Computed values

ordered Hg$_{0.8}$Cd$_{0.2}$Te (space group #156)
functional: r²SCAN+rVV10
bulk over shear modulus: 3.35
longitudinal sound speed: 2.83 km/s
transverse sound speed: 1.31 km/s
mean sound speed: 1.48 km/s
Debye temperature: 135 K
minimum lattice thermal conductivity: 0.28 W/(m K)

TaNi$_5$Cu$_2$ (space group #139)
functional: r²SCAN
bulk modulus: 213 GPa

Na2BiInBr6 (space group R3)
functional: r²SCAN shifted to the HSE06 gap+SOC
calculated onset above band gap: 0.03 eV
onset of direct absorption at 10 per μm: 2.28 eV
direct absorption at 589 nm: 3.4 per μm
efficiency of an ideal solar cell 0.5 μm thick by direct absorption: 20.4 %

La3Pt2ZnIn3 (space group P-62m)
functional: r²SCAN
unscreened plasma energy of free electrons: 3.00 eV
least unscreened plasma energy over polarisations: 2.37 eV
lowest plasmon: 12.23 eV
plasmonic quality −ε1/ε2 at 633 nm: 0.36
sunlight absorbed by an opaque piece: 41 %
daylight through a 10 nm film: 27 %

Y$_7$Ni$_3$ (space group #186)
functional: r²SCAN
bulk modulus: 55 GPa

Ba$_2$TbReO$_6$ (space group #225)
functional: r²SCAN
nearest neighbours (Re–O): 1.96 Å
nearest neighbours (Tb–O): 2.24 Å
nearest neighbours (Ba–O): 2.97 Å

Rb3Tb2DyO6 (space group C2/m)
functional: r²SCAN
electron density of states mass: 1.3 m_e
effective density of conduction states at 300 K: 3.8e+19 per cm³
distance to the next conduction band: 0.90 eV
hole mass: 2.1 m_e
hole density of states mass: 6.7 m_e
effective density of valence states at 300 K: 4.4e+20 per cm³

Sc$_4$SiTe$_3$ (space group #139)
functional: r²SCAN
states at the Fermi level per eV per atom of its element (Sc 3d): 0.82
states at the Fermi level per eV per atom of its element (Si 3p): 0.077
states at the Fermi level per eV per atom of its element (Te 5s): 0.004
states at the Fermi level per eV per atom of its element (Te 5p): 0.046

V$_4$Ir$_5$Zn (space group #123)
functional: r²SCAN
states at Fermi level with spin-orbit coupling: 0.67 per eV per atom
cohesive energy with spin-orbit coupling: 5.72 eV/atom

C12H15ClN4O3 (space group P-1)
functional: r²SCAN+rVV10
mean Bader basin volume (C): 9.1 Å³
mean Bader basin volume (H): 4.8 Å³
mean Bader basin volume (O): 16.5 Å³
mean Bader basin volume (N): 14.0 Å³
mean Bader basin volume (Cl): 33.7 Å³

SrMgAgAu$_2$ (space group #119)
functional: r²SCAN
nearest neighbours (Au–Au): 2.79 Å
nearest neighbours (Ag–Au): 2.81 Å
nearest neighbours (Mg–Au): 2.81 Å
nearest neighbours (Sr–Au): 3.28 Å

C$_6$H$_{17}$Ag$_2$N$_3$O$_5$S$_2$ (space group #4)
functional: r²SCAN+rVV10
hole mass (along b): 3.2 m_e